Computed values

At the LAK on r²SCAN geometries level, an In atom (bonded to 5 O; 3.92 Å from the defect) at an O vacancy holding two H (charge 0; as two H on metals; the missing O was bonded to 2 In and 1 Ga; nearest metals In at 2.0 Å, Ga at 2.0 Å, In at 2.9 Å, Ga at 3.6 Å and Ga at 3.9 Å) in amorphous-phase InGaZnO4 (remark: such values missed their lab check, which had only other elements; a learned potential made the glass; includes a lasting rearrangement of the glass) shows a quadrupole coupling constant C_Q of ¹¹⁵In of -145 MHz.